First-principles data

Calculations on Sn_Si-V_O in alpha-quartz SiO₂ (P3₂21) (charge -1, spin 1/2, about C1 symmetry, nucleus: O with 1 Si at 1.57 Å and 1 Sn at 2.04 Å, 2.04 Å from the atom with the most spin) with hybrid DFT (HSE06) yield an isotropic ¹⁷O hyperfine coupling a of -119 MHz, an axial ¹⁷O hyperfine coupling b (A∥ = a + 2b) of -14.0 MHz, a quadrupole coupling eQVzz/h of ¹⁷O of -4.14 MHz, a field-gradient asymmetry η of 0.56, a net spin on the atom (in its Voronoi cell) of 0.100 electrons and a net s spin on the atom (in its PAW sphere) of 0.013 electrons.